First-principles data

Q: What does ωB97M-V/C-PCM//B3LYP-D4 give for the aqueous cleavage of the Ge-Ge bond of Ge(OGeH3)(GeH3)2-GeH3 (a cluster model of germanium under its native oxide) by water (microsolvated by 3 additional waters, in pure water, direct adduct-free channel, not the lowest channel located) (remark: this method missed its lab check; ωB97M-V's barriers for Ge and SiGe are far above those from measured etch rates)?
A: The maximum Gibbs energy rise from the reactants or any minimum to a later transition state at 25 °C is 164.9 kJ/mol.

Q: What does rev-vdW-DF2 on r²SCAN+rVV10 geometries give for the reaction Si-O + H2S → Si-SH + H-O of one molecule with one Si-O bond in fluorosilicate glass (SiOF) with 7% F (modelled as Si36F8O68) (at one 1.63 Å bond picked for a low transition state, with the attacked Si bonded to 4 O, and the leaving O to 2 Si at an angle of 132° to the bond) (remark: the same calculation in r2SCAN+rVV10 missed its lab check on reaction energies; the glass is a bond-switching model)?
A: The overall reaction energy from the free gas molecule and guest-free glass to the product (negative if downhill) is 1.15 eV.

Task: estimate the RPBE on r²SCAN geometries result for Mg on W's site in amorphous W39Si23N38 (mean over sites) (remark: not checked against measurements; a learned potential made the glass; only 2 sites gave a value; sites were chosen for an easy hop of the host's atom).
Answer: excess activation energy of vacancy-mediated hopping over W's own (hop barrier difference less vacancy binding) -0.76 eV

Q: What does r²SCAN+rVV10 give for the reaction As-As + HCl → As-Cl + H-As of one molecule with one As-As bond in amorphous-phase As2Se3 (at one typical 2.48 Å bond, attacked As bonded to 2 Se and 1 As, leaving As bonded to 2 Se and 1 As at 97° and 102° to the bond) (remark: this method missed its lab check on reaction energies; a learned potential made the glass; the attacked bond doesn't fully break)?
A: The overall reaction energy from the free gas molecule and guest-free glass to the product (negative if downhill) is 0.36 eV.

Task: estimate the HSE06 result for near-interfacial O_i defect in an a-HfO2/a-In3GaZn2O8 stack (4.3 Å deep in a-In3GaZn2O8 from interface 2, coordination 2 In + 2 Zn (q = +2), 3 In + 1 Zn (q = -2)) (remark: one site in one model; the defect moves or rebonds away from this site; this method missed its lab check).
Answer: Fermi contact coupling of 17O at the atom carrying the most spin, charge state +1 -50.5 MHz

Task: estimate the r²SCAN+rVV10 result for the reaction OH(surface) + 1/2 F2(g) → F(surface) + 1/2 O2(g) + 1/2 H2(g) on rearranged form of hydroxylated tetragonal SrTiO3(001), SrO-ended, with OH that bridge two Sr and lattice OH, after replacing 5.0 OH per nm² by F (1.21 nm² cell) (remark: not checked against measurements).
Answer: mean energy of reaction for building up this coverage from zero -1.00 eV

Q: What does HISS give for substitutional bismuth on the silicon site in disilicon dinitride oxide [Cmc21, no. 36] (total spin moment of 0 μB in the +1 charge state and 1 μB in the 0 charge state) (remark: such barriers missed their lab check, and real ones can be far lower)?
A: The Marcus barrier for conduction-band electron capture by the +1 charge state is 2.33 eV, the ΔE_b for hole capture, q = 0 (classical, from potential energy curves along the configuration coordinate) is 0.30 eV and the Marcus barrier height for hole trapping at the defect with charge 0 is 0.23 eV.

Task: estimate the r2SCAN result for an O atom (neighbours Zn at 1.90 Å (which has 4 O), In at 2.15 Å (5 O), Zn at 2.17 Å (4 O), In at 2.20 Å (5 O); 2.13 Å from the defect) at an O vacancy holding one H (charge +1; as H on metal; the missing O was bonded to 2 In and 2 Zn; nearest metals Zn at 1.5 Å, In at 2.2 Å, In at 2.3 Å, Zn at 2.3 Å and Zn at 3.4 Å) in amorphous indium gallium zinc oxide with an atomic ratio of In:Ga:Zn = 3:1:1 (remark: not checked against measurements; a learned potential made the glass; without the cell's charged background, about 0.2 eV higher per unit of positive charge; with the core hole its sign may differ).
Answer: initial-state contribution to the O 1s binding energy shift from the average over O atoms in the defect-free film -0.54 eV and initial-state ΔBE(O 1s) vs. the same atom without the defect -1.02 eV

Q: What does LDA on r²SCAN+rVV10 geometries give for a freestanding (010)-oriented film of θ-phase Al2O3 (C2/m, 12 cation layers thick) (pristine surface, indexed using lattice parameters 11.8, 2.9 and 5.6 Å) (remark: not checked against measurements)?
A: The surface formation energy (mean of both faces) is 2.01 J/m^2, the relative energy vs. bulk α (corundum, R-3c) structure is 462.7 meV per cation and the absolute electrostatic potential energy difference between the vacuum regions on either side of the slab is 0.00 eV.

Task: estimate the r2SCAN result for interstitial N in CoSi [P213] (under 1 bar each of NH3 and H2, if no compound forms) (remark: not checked against measurements).
Answer: log10 of the equilibrium concentration of dissolved N in atoms per host atom at 100 °C -47.4, log10 of the equilibrium concentration of dissolved N in atoms per host atom at 400 °C -25.7 and log10 of the equilibrium concentration of dissolved N in atoms per host atom at 800 °C -15.5

Q: What does r²SCAN on r²SCAN+rVV10 geometries give for a surface Hf atom (bonded to 4 F and 4 O; 2.3 Å below the adsorbate-free surface's top heavy atom) beside intact adsorbed AlMe2Cl on fluorinated (-111) face of monoclinic-phase HfO2 carrying 18.3 fluorine atoms per square nanometer (surface concentration Γ = 0.76 nm⁻²) (remark: the surface is metastable, as it has a lower form; a bond of the surface opens)?
A: The ground-state Bader charge of Hf is 2.75 e.

Q: What does PBEsol on rescaled r²SCAN geometries give for a free-standing 1.14 nm thick (001) film of tantalum phosphide [I41md, no. 109] (8 atomic planes, different top and bottom terminations (top: Ta), ordered array of 9 N adatoms per nm² on the upper surface) (remark: not checked against measurements)?
A: The energy of adsorption per nitrogen atom from 1/2 N2, negative when bound, neglecting zero-point vibrations is -1.19 eV.

Q: What does PBEsol on HSE06 geometries give for substitutional iron on the gallium site paired with substitutional fluorine on the nitrogen site in gallium nitride (charge +2, spin 5/2, about Cs symmetry, nucleus: Ga with 4 N at 1.93 to 1.96 Å, 3.2 Å from the atom with the most spin, mean of 2 alike, the higher in isotropic coupling's size of 2 such)?
A: The ⁶⁹Ga nuclear quadrupole coupling eQV_zz/h is -7.32 MHz and the integrated spin magnetization in the atom's Voronoi volume is 0.018 electrons.

Q: What does r2SCAN give for an O atom (bonded to 4 In; to 3 In and 1 Ga without the defect; 2.98 Å from the defect) at an O vacancy with one H 6.0 Å away (charge -1; as H on metal; the missing O was bonded to 1 In and 2 Ga; the metals nearest to the vacant site are In at 2.0 Å, Zn at 2.3 Å, Ga at 2.5 Å, Ga at 3.0 Å and In at 3.1 Å) in amorphous indium gallium zinc oxide with an atomic ratio of In:Ga:Zn = 2:3:1 (remark: such values missed their lab check; a learned potential made the glass; it may ionize in a larger cell; metals trap two of the electrons, and in HSE06 such forms are almost never as stable as charge +1)?
A: The oxygen-17 quadrupolar coupling C_Q is 3.59 MHz and the EFG tensor asymmetry is 0.52.

Task: estimate the r²SCAN+rVV10 result for a shorted capacitor of polar (Pca21) Hf0.5Zr0.5O2 (001) on Ti-ended TiN(111) and under Au(111) (8 cation planes thick, ordered alloy, rock-salt TiN and fcc Au strained to fit the film, abrupt single-domain model, polarization counted from cubic fluorite, polarized toward the top interface, planes counted from the interface that the polarization points away from) (remark: not checked against measurements; an electrode reconstructed).
Answer: average cation charge from Bader analysis in cation layer 7 2.67 e and average cation charge from Bader analysis in cation layer 8 2.53 e

Q: What does HSE06 give for potassium in an interstitial position paired with substitutional zirconium on the silicon site in quartz (silica) [P3221, no. 154] (charge 0, spin 1/2, about C1 symmetry, nucleus: Zr with 4 O at 1.98 to 2.03 Å, part of the defect and with the most spin) (remark: hardly checked against measurements for such a metal; this charge is never the stable one; the orbital term is left out, and may be large; the isotropic part lacks core polarization)?
A: The axial hyperfine parameter b of ⁹¹Zr (defined by A∥ = a + 2b) is -6.70 MHz.

Q: What does r²SCAN+rVV10//rev-vdW-DF2 give for the reaction MoO2(acac)2* → MoO2(acac)* + acac* on Mo(110) precovered with 11.4 Si per nm² (1.75 nm² cell, acac: acetylacetonate) (remark: the same calculation in rev-vdW-DF2 missed its lab check on clean surfaces' barriers; the barrier may be too high, as the path starts above the reactants' lowest state; DFT didn't follow the whole path)?
A: The activation energy from the adsorbed reactant is 0.98 eV and the E_TS − E(gas-phase reactant) is -2.92 eV.

Task: estimate the HSE06 on r²SCAN geometries result for an O atom (bonded to 2 In and 2 Zn; 2.78 Å from the defect) at interstitial H (charge -1; as H on metal; nearest metals Zn at 1.6 Å, In at 1.9 Å, Zn at 2.2 Å, In at 3.2 Å and In at 3.2 Å) in amorphous In-Zn oxide (In:Zn = 1:1) (remark: such values missed their lab check; a learned potential made the glass; usually not the lowest form at this charge; the sign means little, as η is near 1).
Answer: oxygen-17 quadrupolar coupling C_Q -1.35 MHz

Task: estimate the r²SCAN-D4//ωB97X-D3(BJ) result for the gas-phase ion-pair formation e⁻ + Se(NHMe)(NEtMe) → Se(NEtMe)⁻ + NHMe⁺ (rearranged) + e⁻ (remark: not checked against measurements).
Answer: thermodynamic threshold (T = 0 K) 6.58 eV

Q: What does rev-vdW-DF2 give for the reaction Ru(cymene)(chd)* → Ru(chd)* + cymene* on Ru(10-15) precovered with 5.9 CO per nm² (1.69 nm² cell, chd: 1,3-cyclohexadiene, cymene: p-cymene) (remark: this method missed its lab check on clean surfaces' barriers; an adsorbate's ring lies on the surface, and has nearly left its metal; the barrier may be too high, as the path starts above the reactants' lowest state; only an estimate, as no saddle converged)?
A: The activation energy from the adsorbed reactant is 1.46 eV.

Q: What does ωB97M-V//ωB97X-D3(BJ) give for the gas-phase reaction of Ir(Me-amd)(CO)2 with N2H4 by oxidative addition to form Ir(Me-amd)(NH2)2(CO)2 (Me-amd: N,N'-dimethylacetamidinate) (remark: this method missed its lab check on activation energies; spin-contaminated)?
A: The Δ‡H at 298 K (singlet PES, referenced to separated reactants) is 201.4 kJ/mol.

Q: What does DD-r²SCAN give for a substitutional magnesium atom paired with a substitutional beryllium atom in cubic diamond (carbon) (ground-state structure at each charge state q)?
A: The ΔV_rel (q = -1, E_F = E_V) is 10.7 Å^3, the relaxation volume for q = -1, E_F at the CBM is 9.8 Å^3, the minimum dE_f/dε over defect orientations for biaxial tensile strain in the (001) plane, q = -1, E_F at the VBM is -609 meV/%, the maximum dE_f/dε over defect orientations for biaxial tensile strain in the (001) plane, q = -1, E_F at the VBM is -534 meV/%, the minimum ∂E_form/∂ε over orientations, uniaxial tension along [110] with lateral relaxation, charge state -1, Fermi level at E_v is -390 meV/% and the upper limit over orientations of the formation energy vs. tensile strain slope, uniaxial stress along [110], charge -1, Fermi energy at the valence band edge is -212 meV/%.

Task: estimate the PBE0-D3(BJ)/SMD//B3LYP-D4 with no outer waters and a literature proton hydration energy result for the deprotonation of aqueous [Ru(C2H8N2)2(H2O)2]³⁺ to give [Ru(C2H8N2)2(OH)(H2O)]²⁺ and H⁺ (ligand, in any protonation state: ethylenediamine) (remark: the same calculation in ωB97M-V/SMD missed its lab check; the method's mean absolute error on like measurements is 4.1 log units).
Answer: pK_a at 25 °C 0.0

Q: What does r²SCAN+rVV10 give for the band of the antisymmetric deformation of GeH3 bonded to Ge (2 modes per cell) at the reacting site after the step Ge2H6(g) → Ge2H5* + H* (at the two atoms of one dimer (bare Ge and bare Ge)) on otherwise hydrogen-saturated 2×1 silicon (001) surface (cell covering 2.4 square nanometres) (remark: the product may have lower forms)?
A: The intensity-weighted harmonic frequency ΣI_iω_i/ΣI_i is 876 cm^-1 and the harmonic frequency with H replaced by D is 623 cm^-1.